Task: estimate the r²SCAN result for a neutral As vacancy in RbNa5As2 (space group Immm) (32-atom cell, from the pure elements).
Answer: formation enthalpy 2.7 eV

Q: What does PET-MAD-S 1.6 (machine-learned potential) give for a neutral Al vacancy (Vac(Al)) (13-fold site) in VNi2Al3 (space group P4/mmm, tetragonal) (24-atom cell, μi = μi(pure element))?
A: The formation enthalpy is 2.6 eV.

Task: estimate the PET-OMat-S (machine-learned potential) result for a neutral native In interstitial (In(i)) in InGa4AlSb6 (space group P2, monoclinic) (24-atom cell, μi = μi(pure element)).
Answer: formation enthalpy 1.7 eV

Q: What does r²SCAN give for a neutral Sc vacancy (V(Sc)) (11-fold site) in Sc6WSb2 (space group P31m, trigonal) (27-atom cell, μi = μi(pure element))?
A: The formation enthalpy is 2.6 eV.

Task: estimate the PET-OMat-S (machine-learned potential) result for a neutral Gd antisite on the Fe site (Gd(Fe)) in GdFe2B2 (space group I4/mmm, tetragonal) (25-atom cell, μi = μi(pure element)).
Answer: formation enthalpy 4.4 eV

Q: What does PET-OMat-S+D3(BJ) (machine-learned potential) give for a neutral Sb antisite on the P site (Sb(P)) (site 3 of 4) in Ga7P4Sb3 (space group Cm, monoclinic) (42-atom cell, μi = μi(pure element))?
A: The formation enthalpy is 0.5 eV.

Q: What does r2SCAN+D3(BJ) give for a neutral S vacancy (site 2 of 8) in Hf2ZrTiS8 (space group P3m1) (36-atom cell, from the pure elements)?
A: The formation enthalpy is 4.5 eV.

Task: estimate the PET-OMat-S (machine-learned potential) result for a neutral Fe antisite on the Mn site (Fe(Mn)) in MnFeGa (space group I4mm, tetragonal) (27-atom cell, μi = μi(pure element)).
Answer: formation enthalpy 0.1 eV

Q: What does PBEsol give for a neutral Mg antisite on the Cu site (Mg(Cu)) in MgYNiCu (space group F-43m, cubic) (32-atom cell, μi = μi(pure element))?
A: The formation enthalpy is 0.6 eV.

Task: estimate the r²SCAN result for a neutral Rh antisite on the Ti site (Rh(Ti)) in TiRhCo4 (space group F-43m, cubic) (24-atom cell, μi = μi(pure element)) (remark: doubtful).
Answer: formation enthalpy 1.1 eV

Task: estimate the r²SCAN result for a neutral interstitial Li atom (Li(i)) in CeC3O6H3 (space group R3m, rhombohedral) (26-atom cell, μi = μi(pure element)) (remark: doubtful: it includes the strain energy of another functional's geometry).
Answer: formation enthalpy -0.5 eV

Q: What does MACE-MPA-0 (machine-learned potential) give for a neutral Rh vacancy (V(Rh)) (12-fold site) in YRh3P (space group I4mm, tetragonal) (25-atom cell, μi = μi(pure element))?
A: The formation enthalpy is 1.8 eV.

Q: What does HSE06 give for a neutral native Sc interstitial (Sc(i)) in Y3ScO (space group Pm-3m, cubic) (35-atom cell, μi = μi(pure element)) (remark: doubtful: it includes the strain energy of another functional's geometry)?
A: The formation enthalpy is 3.3 eV.

Q: What does PBEsol give for a neutral Hf vacancy in Hf2TiNi4Ge4 (space group Immm) (33-atom cell, from the pure elements)?
A: The formation enthalpy is 3.8 eV.

Task: estimate the LDA result for a neutral Ga-on-Co antisite in Zr4CoGa (space group P4/mcc) (24-atom cell, from the pure elements) (remark: doubtful: it includes the strain energy of another functional's geometry).
Answer: formation enthalpy -0.8 eV

Task: estimate the r²SCAN result for a neutral Sn vacancy (V(Sn)) (site 3 of 5) in ordered Si0.5Sn0.5 (space group Imm2, orthorhombic) (30-site supercell, μ_Sn at the Sn-rich limit) (remark: doubtful: a label or description may not fit the structure that was computed).
Answer: formation enthalpy 2.3 eV